{"formula": "Zn replacing Si near the interface of an amorphous SiO2 layer on amorphous InGaZnO4", "case": "a-SiO2 side, 0.5 Å from interface 2, site with 4 O nearest neighbors", "xc": "HSE", "remark": "one site in one model; shallow levels aren't counted; includes a wider rearrangement of the stack", "stable charge with the Fermi level at the VBM of amorphous InGaZnO4 [e]": 0.00, "stable charge with the Fermi level at the CBM of amorphous InGaZnO4 [e]": -2}
{"formula": "N replacing O near the interface of an amorphous Al2O3 layer on amorphous InGaZnO4", "case": "at a depth of 1.8 Å in amorphous InGaZnO4 from interface 2, with 2 In and 2 Zn nearest neighbors", "xc": "HSE", "remark": "one site in one model; shallow levels aren't counted; includes a wider rearrangement of the stack; a more oxidized form may be more stable", "stable charge with the Fermi level at the VBM of amorphous InGaZnO4 [e]": 5, "stable charge with the Fermi level at the CBM of amorphous InGaZnO4 [e]": -1}
{"formula": "interstitial O near the interface of amorphous HfO2 on amorphous InGaZnO4", "case": "3.8 Å into the amorphous HfO2 from interface 1, bonded to 3 Hf at charge +2, bonded to 1 Ga + 2 Hf + 1 In at charge -2", "xc": "r²SCAN", "remark": "one site in one model; shallow levels aren't counted; a charge that is stable in HSE06 wasn't tried in r2SCAN; the defect moves or rebonds away from this site; its depth differs with its charge", "stable charge with the Fermi level at the VBM of amorphous InGaZnO4 [e]": 0.00, "stable charge with the Fermi level at the CBM of amorphous InGaZnO4 [e]": -2}